Computed values

* V_O–Se complex near the a-SiO₂/a-InGaZnO₄ interface, model 2, 0.5 Å into the a-InGaZnO₄ from interface 1: r2SCAN (remark: one site in one model; includes a wider rearrangement of the stack; a lower structure may be missing; the defect moves or rebonds away from this site; not checked against measurements) binding energy (positive if bound) relative to a free Se atom (charge +2 before and after) 2.34 eV, binding energy (positive if bound) relative to a free Se atom (Fermi level at the VBM of amorphous InGaZnO4) 2.34 eV, binding energy (positive if bound) relative to a free Se atom (Fermi level at mid-gap of amorphous InGaZnO4) 2.34 eV